Formula & Symmetry & Functional & Remark & Relative total energy (Pm-3m phase taken as zero) [meV per atom] \\
\hline
orthorhombic VZn3 & Cmcm & PBEsol+SOC & doubtful: it includes the strain energy of another functional's geometry & 109.4 \\
hexagonal Pd3Pt & P-6m2 & LDA (VWN) & doubtful: it includes the strain energy of another functional's geometry & 30.09 \\
tetragonal Ni3Si & I4/mmm & GFN1-xTB (tight binding) & doubtful: it relaxed to a cell whose proportions differ from the given one's by over 8% & 45.35 \\
KTaO3 & R-3 & DFT (LDA) & doubtful: it includes the strain energy of another functional's geometry & 80.72 \\